Calculated properties

Crystal, Symmetry, System, Functional, Ground-state Bader charge of Zr [e], Shift in the QTAIM atomic charge of Zr from its value in the defect-free crystal [e]
monoclinic ZrO2, P21/c, "interstitial O, charge 0, on the O site with 3 Zr at 2.05 to 2.16 Å, atom: Zr with 8 O at 2.09 to 2.31 Å, 2.2 Å from the defect", r2SCAN, 2.65, -0.01